Calculated properties

Task: estimate the r2SCAN result for AgTaF6 (space group P-31c, #163).
Answer: formation energy relative to the convex hull 6 meV atom⁻¹, E_coh 4.97 eV per atom, ρ 5.12 g cm⁻³ and formation energy per atom including spin-orbit coupling -2.957 eV per atom

Task: estimate the r2SCAN result for Ca2Ir3Al9 (space group Cmcm, #63).
Answer: calculated Eg (with SOC) 0.00 eV

Q: What does r2SCAN+rVV10 give for YScSe3 (space group Imm2, #44)?
A: The m*_DOS (electrons) is 0.60 m0, the effective density of states at the conduction band edge at room temperature is 1.2e+19 cm⁻³, the energy separation between the two lowest conduction bands is 0.93 eV, the effective mass of holes is 0.45 m0, the m*_DOS,h is 0.48 m0 and the Nv at room temperature is 8.3e+18 cm⁻³.

Task: estimate the r2SCAN shifted to the HSE06 gap+SOC result for Bi2ScS4Br (space group C2/m, #12).
Answer: calculated absorption onset energy minus bandgap 0.16 eV, photon energy at which the direct absorption coefficient reaches 10 μm⁻¹ 2.47 eV, optical absorption coefficient for vertical transitions at a wavelength of 589 nm 0.77 per μm and ideal solar cell efficiency η (thickness L = 0.5 μm, direct absorption) 19.0 %

Q: What does r2SCAN+SOC give for La3PSe6 (space group Cmc21, #36)?
A: The r²SCAN energy gap with spin-orbit interaction is 1.72 eV.

Q: What does r2SCAN+rVV10 give for Ta2RhTe6 (space group C2/m, #12)?
A: The λ_dip (reflectance) is 500 nm and the R_min at the reflectivity dip is 36 %.

Q: What does HSE06 give for Mn(SO4)2 (space group R3, #146)?
A: The calculated min. direct gap is 2.05 eV.

Task: estimate the r2SCAN result for Pd3Au2Al4 (space group C2/m, #12).
Answer: λ_dip (reflectance) 530 nm and R_min at the reflectivity dip 42 %